Calculated properties

* rearranged form of amorphous InGaZnO4 with OH, after replacing 5.2 OH per nm² by Br, reaction OH(surface) + HBr(g) → Br(surface) + H2O(g), 1.16 nm² cell: RPA@PBEsol//r2SCAN+rVV10 (remark: not checked against measurements; a rebuilt layer, which a real surface needn't reach; one patch of a glass that a learned potential made) coverage-averaged reaction energy, 0 → this coverage -0.61 eV
* reconstructed clean β-Ga$_{2}$O$_{3}$(010) surface after replacement of 0.7 O atoms per nm² with 2 Cl each, reaction O(surface) + 2 HCl(g) → 2 Cl(surface) + H2O(g), 1.37 nm² cell: RPBE//r2SCAN+rVV10 (remark: not checked against measurements; a rebuilt layer, which a real surface needn't reach) coverage-averaged reaction energy, 0 → this coverage -2.05 eV